Simulation summary

1. Li-substituted ZnSe (F-43m, Zn-site dopant fraction 6.25%, dopant concentration 1.4×10²¹ cm⁻³), periodic array of neutral dopants, at the undoped r2SCAN lattice, no spin-orbit coupling: r2SCAN meta-GGA (remark: not checked against measurements) VBM shift upon doping, with host-core alignment 0.072 eV, spectral weight retained by the valence band edge 98 %, percentage contribution of lithium to the valence band maximum (VBM) 0.6 %, CBM energy of the doped crystal relative to the pristine CBM, after alignment at the host cores 0.217 eV, retained spectral weight at the conduction band minimum (CBM) 95 %, fraction of the conduction band edge state on lithium 0.6 %
2. InGaZnO4 (R3m) with Ta on 11.1% of the Zn sites (1.4×10²¹ cm⁻³), crystal with Ga and Zn in separate layers, periodic array of neutral dopants, at the undoped r2SCAN lattice, site symmetry m, no spin-orbit coupling: TASK on r²SCAN geometries (remark: not checked against measurements; another form is close in energy, and other methods may prefer it) VBM shift upon doping, with host-core alignment -0.209 eV, spectral weight retained by the valence band edge 66 %, percentage contribution of tantalum to the valence band maximum (VBM) 0.4 %, exchange splitting of the valence band maximum (minority minus majority spin) 0.004 eV, CBM energy of the doped crystal relative to the pristine CBM, after alignment at the host cores -0.155 eV, retained spectral weight at the conduction band minimum (CBM) 98 %
3. C-doped Si3Ge (P-4m2, 1.56% of Ge sites substituted, 1.9×10²⁰ cm⁻³), ordered alloy, periodic array of neutral dopants, at the undoped r2SCAN lattice, no spin-orbit coupling: r2SCAN meta-GGA (remark: not checked against measurements) VBM shift upon doping, with host-core alignment -0.004 eV, spectral weight retained by the valence band edge 98 %, percentage contribution of carbon to the valence band maximum (VBM) 0.3 %, CBM energy of the doped crystal relative to the pristine CBM, after alignment at the host cores 0.001 eV, retained spectral weight at the conduction band minimum (CBM) 98 %, fraction of the conduction band edge state on carbon 0.6 %
4. Si-doped GaAlAs2 (P-4m2, 6.25% of Al sites substituted, 6.8×10²⁰ cm⁻³), ordered alloy, periodic array of neutral dopants, at the undoped r2SCAN lattice, no spin-orbit coupling: TASK on r²SCAN geometries (remark: not checked against measurements) VBM shift upon doping, with host-core alignment -0.041 eV, spectral weight retained by the valence band edge 99 %, percentage contribution of silicon to the valence band maximum (VBM) 0.4 %, CBM energy of the doped crystal relative to the pristine CBM, after alignment at the host cores -0.076 eV, retained spectral weight at the conduction band minimum (CBM) 97 %, fraction of the conduction band edge state on silicon 1.4 %
5. ZnSe (F-43m) with Cl replacing 3.12% of the Se atoms (6.9×10²⁰ cm⁻³), periodic array of neutral dopants, at the undoped r2SCAN lattice, no spin-orbit coupling: LAK on r²SCAN geometries (remark: not checked against measurements) VBM shift upon doping, with host-core alignment -0.069 eV, spectral weight retained by the valence band edge 97 %, percentage contribution of chlorine to the valence band maximum (VBM) 0.5 %, CBM energy of the doped crystal relative to the pristine CBM, after alignment at the host cores -0.107 eV, retained spectral weight at the conduction band minimum (CBM) 98 %, fraction of the conduction band edge state on chlorine 1.6 %